Calculated properties

gallium monophosphide, Sb on the Ga site, charge -1, spin 1/2, about C3v symmetry, nucleus: Ga with 4 P at 2.35 to 2.37 Å, 3.29 Å from the atom with the most spin, mean of 3 alike
functional: hybrid DFT (HSE06)
remark: the isotropic part lacks core polarization
⁶⁹Ga isotropic hyperfine coupling: -24.5 MHz
b(⁶⁹Ga) (axial hf term, A∥ = a + 2b): 1.97 MHz

amorphous In-Zn-O with In:Zn = 1:5, Zn atom (bonded to 4 O; 2.68 Å from the defect) at interstitial H (charge -1; as a hydroxyl; nearest metals Zn at 2.4 Å, Zn at 2.6 Å, Zn at 2.7 Å, Zn at 2.9 Å and Zn at 3.0 Å)
functional: DFT (r2SCAN)
remark: such values missed their lab check; a learned potential made the glass; it may ionize in a larger cell; metals trap two of the electrons, and in HSE06 such forms are almost never as stable as charge +1
⁶⁷Zn NMR quadrupolar coupling parameter C_Q: 20.0 MHz
electric field gradient asymmetry parameter: 0.67

Al(CH3)2 adsorbed on Al/Sc-terminated Al3Sc(111) precovered with 4.3 N(CH3)2 per nm², 1.16 nm² cell
functional: RPBE//rev-vdW-DF2
remark: the same calculation in rev-vdW-DF2 missed its lab check on clean surfaces
formation energy with Al(s), CH4(g) and H2(g) as reference states: 1.64 eV
adsorption energy difference from the bare surface (positive if weaker): 0.73 eV

ordered In0.25Al0.75P (P-43m, no. 215), Rh on the In site, alloy with ordered site occupancies
functional: hybrid DFT (HSE06)
remark: less sure for a partly filled d or f shell; a charge may not be stable; the host's gap may be too narrow
E(+2/+1) - E_VBM: 0.16 eV
E_CBM - E(+2/+1): 2.24 eV
E(−1/−2) - E_VBM: 2.31 eV
E_CBM - E(−1/−2): 0.09 eV

hydroxylated α-cristobalite SiO2(101) (single silanols, 4.9 OH/nm²), band of the symmetric C-H stretch of CH3 bonded to N (6 modes per cell) at the reacting site after the step Zn-O-H* + Hf(NMe2)4 → Zn-O-Hf(NMe2)3* + HNMe2 (earlier: ZnMe2 binds at O-H and loses Me as CH4, then H2O replaces the grafted group's Me with OH, releasing CH4), lateral cell size 1.6 nm²
functional: DFT-PBEsol
remark: the product may have lower forms
⟨d⟩ of the stretching bonds: 1.110 angstrom

otherwise H-covered Ge(001)-2×1, reaction GeCl3* + H* → GeCl2* + HCl(g) (elimination from an adsorbed fragment; the group's Cl leaves with the other site's H) at neighbouring atoms of two dimers in one row (Ge-GeCl3 and Ge-H), 2.56 nm² cell
functional: RPBE//r2SCAN+rVV10
remark: not checked against measurements; its electronic state is in doubt; the path's product lies well above the lowest
Eb,rev referenced to the adsorbed products: -0.08 eV

chlorinated rutile TiO2(110), with 2.6 terminal Cl and 2.6 bridging Cl per nm², surface Ti atom (bonded to 5 O, and to O of the adsorbate; 2.5 Å below the adsorbate-free surface's top heavy atom) beside intact adsorbed HCOOH, adsorbed at an areal density of 0.87/nm²
functional: r2SCAN ΔSCF on r2SCAN+rVV10 geometries
remark: its lab check passed, but had no case like this; the substrate's Ti line converged slowly; less sure, as electrons probably drifted into a level that the hole pulls down; less sure for a transition metal in a compound
Ti 2p3/2 binding energy shift relative to the substrate peak: 0.18 eV
final-state component of the Ti 2p3/2 CLS (referenced to the substrate line): 0.05 eV

NbC (Fm-3m), Be migration by the vacancy mechanism, on Nb's site, paired with a vacancy of Nb
functional: PBEsol on r2SCAN geometries
remark: the same calculation in r2SCAN missed its lab check; the ideal crystal is unstable in this method
diffusion activation energy at constant vacancy concentration: 3.22 eV

BAs (F-43m) with Zn on 6.25% of the B sites (2.3×10²¹ cm⁻³), periodic array of neutral dopants, at the undoped r2SCAN lattice, no spin-orbit coupling
functional: LAK on r2SCAN geometries
remark: not checked against measurements
depth of EF below the valence-band edge for rigid undoped-host bands with the same hole count: 0.590 eV
density of states at the Fermi energy for a rigid-band model of the pristine host with equal hole density: 6.5e+21 per eV per cm³

NiF2(110), reaction Ni(PMe3)* + 2 F* → Ni vacancy + NiF2(PMe3)(g) at a top Ni atom (originally bonded to 5 F), lateral cell area of 1.20 nm²
functional: HSE06-D3(BJ)//r2SCAN+rVV10
remark: not checked against measurements; a structure isn't fully relaxed; another spin state is close in energy
energy to desorb the etch product: 5.97 eV

GaN(0001) at θ(Cl) = 0.75 ML with respect to top-layer Ga, etch step *GaCl + HCl(g) → *GaCl-Cl + H (on 1 N), where Cl is shared with Ga and Ga (HCl splitting its H-Cl bond), initial bond lengths at one Ga site: Ga–N 1.94, 1.95, 1.97 Å, Ga–Cl 2.17 Å, cell area 1.05 nm²
functional: r2SCAN+rVV10
remark: the polar slab has an unscreened field; the saddle covers only a later part of the step
difference in zero-point energy between the transition state and the adsorbed state (TS minus adsorbed): -0.05 eV
ZPE correction to the transition-state energy (vs. separated reactants): -0.02 eV

gas-phase dissociative electron attachment e⁻ + NbCl4(OSiMe3) → NbCl4⁻ + OSiMe3
functional: PBE0-D3(BJ)//ωB97X-D3(BJ)
remark: not checked against measurements
thermodynamic threshold energy at 0 K: 1.42 eV

amorphous In-Ga oxide (In:Ga = 2:1), H atom (of a hydroxyl; nearest O at 1.026 and 1.51 Å; its O has Ga at 1.86 Å (which has 5 O), In at 2.16 Å (5 O)) at interstitial H (charge +1; as a hydroxyl; nearest metals In at 2.3 Å, Ga at 2.4 Å, Ga at 2.7 Å, In at 3.0 Å and In at 3.2 Å)
functional: HSE06 on r2SCAN geometries
remark: such values missed their lab check, which had only other elements; a learned potential made the glass
quadrupolar coupling C_Q(²H): 0.143 MHz
electric field gradient asymmetry parameter: 0.12

interstitial Ga near the interface of amorphous Al2O3 on amorphous InGaZn4O7, 4.6 Å into the amorphous Al2O3 from interface 2, bonded to 4 O at charge +3, bonded to 1 O at charge +1
functional: HISS
remark: one site in one model; includes a wider rearrangement of the stack; the defect moves or rebonds away from this site; not converged with the cell's size; its depth differs with its charge; the same calculation in HSE06 missed its lab check
Hubbard U of the defect level, U_eff, with q = +2 as the middle charge state: -3.02 eV

an extra Sb atom in amorphous Ru50Ta50, relaxed from the largest voids, mean over sites
functional: DFT (r2SCAN)
remark: a learned potential made the glass
q_Bader(Sb) at the lowest-barrier saddle point: -0.34 e
Sb Bader volume in the transition state for the lowest-barrier migration hop: 19.8 Å³
atomic magnetic moment of Sb at the saddle of the minimum-barrier hop: 0 μB
nearest-neighbor distance of Sb at the saddle point of the lowest-barrier hop: 2.53 angstrom

ordered GeSe0.25S0.75 (P-1, no. 2), Sb on the S site, ordered-alloy cell, site 2i, Ge coordination number 3, mean interatomic distance to these Ge atoms 2.44 Å
functional: DD-RSH-CAM
remark: may be too deep; a charge may not be stable; this method missed its lab check on levels
emission FWHM at 300 K for electron capture in charge state 0: 0.26 eV